DFT results

Task: estimate the r2SCAN on HSE06 geometries result for a defect pair of a H interstitial defect and Fe incorporated on the Ga sublattice (H_i–Fe_Ga) in β-gallium oxide (charge +1, spin 5/2, on the Ga site with 6 O at a mean 2.00 Å, about Cs symmetry, nucleus: Ga with 4 O at 1.83 to 1.85 Å, 3.31 Å from the atom with the most spin, mean of 2 alike).
Answer: quadrupole coupling eQVzz/h of ⁶⁹Ga 14.6 MHz and net spin on the atom (in its Voronoi cell) 0.007 electrons

Task: estimate the HSE06 result for a B interstitial defect (B_i) in wurtzite gallium nitride (P6_3mc) (in the lowest-energy configuration along its migration path) (remark: a rival form or path lies close; not checked against measurements).
Answer: relaxation volume (charge +3, Fermi level at the valence band top) 13.1 Å³ and relaxation volume (charge +3, Fermi level at the conduction band bottom) 31.4 Å³

Task: estimate the optB88-vdW//rev-vdW-DF2 result for the reaction Pt(MeCp)(CH3)3* → Pt(MeCp)(CH3)2* + CH3* on Si-terminated PtSi(011) (axes b < a < c) precovered with 3.8 N(CH3)2 per nm² (A = 1.58 nm²) (remark: the same calculation in rev-vdW-DF2 missed its lab check on clean surfaces' barriers; it binds differently on the clean surface).
Answer: energy of the transition state less that on the clean surface, both relative to the gas 0.45 eV

Task: estimate the transition-state theory on rev-vdW-DF2//r2SCAN+rVV10 result for MoO2Cl2 adsorbed on a full inhibitor layer of (dimethylamino)trimethylsilane (bound by SiMe3(NMe2) → SiC4H12N* + CH3*; 0.9 per nm²) on pristine amorphous Al2O3 (1.11 nm² periodic slab, gas held at 10 Pa) (remark: not checked against measurements; one patch of a glass that a learned potential made; with estimated vibrations).
Answer: log10 of the equilibrium fractional coverage by the intact molecule, ignoring reactions (400 °C) -3.9

Task: estimate the optB88-vdW//rev-vdW-DF2 result for Ni(cyclo[CCHCHCHCH]) adsorbed on Al/Ni-terminated NiAl(110) (remark: the same calculation in rev-vdW-DF2 missed its lab check).
Answer: formation energy (against Ni(s), CH4(g) and H2(g)) 6.27 eV

Task: estimate the r2SCAN molecular dynamics result for one impact of a neutral 8 eV He atom on bare W(100) (incident along the normal, on a line that passes 1.81 Å from W at the top and 1.89 Å from W at the top, slab at 0 K) (remark: one trajectory, not a mean).
Answer: kinetic energy of the atoms that stay (at the run's end, after 136 fs) 1.09 eV, gain in potential energy (at the run's end, after 136 fs) 0.54 eV and energy carried off by the damping that stands for the surrounding solid (at the run's end, after 136 fs) 0.11 eV

Task: estimate the r²SCAN result for Hf-doped wurtzite AlN with Hf on 6.25% of cation sites and charge-compensating vacancies on 2.08% of cation sites ((0001) film, εxx = εyy = -2%, single SQS cell (Al44Hf3N48), single ferroelectric domain) (remark: the same calculation in r2SCAN+rVV10 missed its lab check).
Answer: piezoelectric constant d33,f of a clamped film (along its normal) 3.20 pm/V

Task: estimate the r2SCAN+rVV10 result for Ce-alloyed polar Pca2₁ Hf0.5Zr0.5O2 with Ce on 6.25% of cation sites (biaxially strained (+3%) (001) film, one Hf15Zr15Ce2O64 special quasi-random supercell, monodomain state, direction 1 the long axis and direction 3 the polar axis, with P measured from fluorite) (remark: not checked against measurements).
Answer: elastic constant C11 138 GPa, elastic constant C22 338 GPa, elastic constant C33 327 GPa, elastic constant C23 98 GPa, elastic constant C13 37 GPa and elastic constant C12 22 GPa

Task: estimate the ωB97M-V//ωB97X-D3(BJ) result for cleavage of the Co(CO)(PH3)–NO bond in gas-phase Co(CO)(NO)(PH3) (remark: not checked against measurements; the double hybrid and the other functionals disagree; spin-contaminated).
Answer: bond dissociation energy at 0 K 1.66 eV

Task: estimate the ωB97M-V//ωB97X-D3(BJ) result for dissociative electron attachment to gas-phase PF5 yielding PF4⁻ + F (remark: not checked against measurements).
Answer: thermochemical threshold energy at 0 K 2.44 eV

Task: estimate the LAK on r2SCAN geometries result for a Zn atom (bonded to 4 O; 3.98 Å from the defect) at an O vacancy holding one H (charge -1; as H on metal; the missing O was bonded to 2 Ga and 1 Zn; nearest metals Ga at 1.4 Å, Zn at 1.5 Å, Ga at 2.1 Å, Zn at 3.1 Å and Ga at 3.3 Å) in non-crystalline Ga-Zn oxide of metal composition Ga:Zn = 2:1 (remark: such values missed their lab check; a learned potential made the glass; metals trap two of the electrons, and in HSE06 such forms are almost never as stable as charge +1).
Answer: quadrupole coupling C_Q of ⁶⁷Zn -20.0 MHz

Task: estimate the r²SCAN result for polar orthorhombic (Pca21) Hf0.75Zr0.25O2 with uncompensated vacancies on 4.69% of the O sites (stress-free, one quasi-random Hf24Zr8O61 cell) (remark: not checked against measurements).
Answer: mean static permittivity (at fixed strain) 23.4, mean optical permittivity 5.50, static permittivity along the long axis a (at fixed strain) 20.2, static permittivity along b (at fixed strain) 25.1 and static permittivity along the polar axis c (at fixed strain) 24.9